Simulation summary

| crystal | case | theory | remark | result |
|---|---|---|---|---|
| m-zirconium dioxide | Ta at the Zr position neighboring a native O interstitial, charge 0, spin 1/2, about C1 symmetry, nucleus: Zr with 7 O at 2.06 to 2.30 Å, 3.12 Å from the atom with the most spin | HSE06 | this charge is never the stable one; the isotropic part lacks core polarization | Zr-91 spin-dipolar hyperfine constant A_dip (A∥ = A_iso + 2A_dip) 0.23 MHz |
| Al(CH3)3 adsorbed on Mo(110) precovered with 2.3 (Cp) per nm² | 1.75 nm² cell | rev-vdW-DF2 | this method missed its lab check on clean surfaces; an adsorbed state may be short-lived; it may split as it lands | adsorption energy (negative values indicate binding) -1.64 eV |
| amorphous In-Ga-Zn oxide (In:Ga:Zn = 2:1:2) | Zn atom (neighbours O at 1.90, 1.96, 2.03 and 2.08 Å; nearest metal Zn at 2.68 Å; 3.79 Å from the defect) at interstitial H (charge +1; as a hydroxyl; nearest metals Zn at 2.4 Å, Zn at 2.5 Å, Zn at 2.5 Å, In at 2.6 Å and In at 3.0 Å) | r²SCAN | such values missed their lab check; a learned potential made the glass; includes a lasting rearrangement of the glass | ⁶⁷Zn NMR quadrupolar coupling parameter C_Q 17.5 MHz; quadrupolar asymmetry parameter ηQ 0.83 |
| HF/H3O⁺ attack on the Si-N bond of SiF2-NH in the cyclic Si3N4 model cluster SiF2NH(SiH2NH)3 in aqueous solution | 3 additional explicit water molecules, 1 M preassociated etchant, associative pathway | ωB97M-V/SMD//B3LYP-D4 | this method missed its lab check | electronic energy of the entrance-channel complex relative to the separated-reactant asymptote -49.1 kJ mol⁻¹; electronic energy ΔE of transition state 1 (2 hydrogen transfers and Si–F bond formation) referenced to the free reactants -42.5 kJ mol⁻¹; electronic energy of the first intermediate (adduct) relative to the separated reactants -94.9 kJ mol⁻¹; ΔE(TS2, H transfer) relative to separated reactants -90.3 kJ mol⁻¹; ΔE_elec of INT2 (adduct) vs. separated reactants -111.4 kJ mol⁻¹; electronic energy of the post-reaction complex with respect to the separated reactants -156.7 kJ mol⁻¹ |
| amorphous In-Ga oxide (In:Ga = 2:1) | In atom (bonded to 6 O at 2.11 to 2.25 Å), defect-free, quenched sample 5 | r²SCAN with semicore states | such values missed their lab check, which had only other elements; a learned potential made the glass | ¹¹⁵In quadrupolar coupling constant C_Q 205 MHz |
| reaction AlCpI2* → AlCpI* + I* on Al/Cu-terminated θ-CuAl2(101) | - | harmonic transition-state theory on RPBE//rev-vdW-DF2 | a lower minimum than the products' lies just after the saddle | log10 of the reverse reaction rate per site in s⁻¹ at unit coverages and 300 °C 12.7 |
| Ge(100)-(2×1):H,SH with one of each on every dimer and all SH along the same edge of the row | Al atom (in C2H6Al; bonded to 2 C, and to 2 S of the surface) of the adsorbed product of the step S-H* + AlMe3 → S-AlMe2* + CH4, surface concentration Γ = 0.78 nm⁻² | r²SCAN on r²SCAN+rVV10 geometries | the product may have lower forms | Al Bader charge (ground state) 2.26 e; Q_Bader of Al (final state, incl. core-hole charge) 2.18 e; increase in the adsorbate's Bader electron population with the core hole (an overestimate of the charge transfer) 0.55 |
| gas-phase formation of TaH4Br and HBr from TaH3Br2 and H2 by protonolysis | - | ωB97X-D3(BJ) | - | Ta–H internuclear separation for the new bond in the first-listed product 1.76 Å; Mayer bond order (MBO) of the newly formed Ta–H bond in the first product 0.97; q_Ta (Hirshfeld, product 1) 0.56 e; new H–Br bond length in the second product 1.42 Å; Mayer bond order between the newly bonded H and Br atoms in the second product 0.99 |